Simulation summary

When cubic N4 Ta3 (Pm-3m, cubic) is calculated with PBEsol, the formation energy is -1.14 eV atom⁻¹. When triclinic Br2 I1 In1 Pb1 (P-1, triclinic) is calculated with BEEF-vdW, the formation energy is -0.81 eV atom⁻¹. We ran r²SCAN+rVV10 on 1T-Nb2CS2 and found that its formation energy is -1.05 eV atom⁻¹. When orthorhombic Ga8 Tc3 Th3 (Immm, orthorhombic) is calculated with r²SCAN, the formation energy is -0.47 eV atom⁻¹. We ran PBE on tetragonal Be1 Cu2 Zn1 (P4/mmm, tetragonal) and found that its formation energy is -0.10 eV atom⁻¹. When cubic Be1 H4 Li2 (Fd-3m, cubic) is calculated with r²SCAN, the formation energy is -0.28 eV atom⁻¹. We ran r²SCAN on Na3B7O12 (P-1) and found that its formation energy is -2.55 eV atom⁻¹. When rhombohedral Ba3 Bi2 Pd2 S1 (R-3m, rhombohedral) is calculated with r²SCAN, the formation energy is -1.24 eV atom⁻¹. We ran r²SCAN on orthorhombic Au2 Li1 Sn1 (Pmmn, orthorhombic) and found that its formation energy is -0.37 eV atom⁻¹. We ran r²SCAN+D4 on triclinic Br2 N2 O4 (P-1, triclinic) and found that its formation energy is -0.13 eV atom⁻¹. When hexagonal Cs1 F2 O2 Ta1 (P-62m, hexagonal) is calculated with r²SCAN+rVV10, the formation energy is -3.30 eV atom⁻¹. When trigonal Hf1 Mo1 Nb4 (P-3m1, trigonal) is calculated with r²SCAN, the formation energy is 0.03 eV atom⁻¹.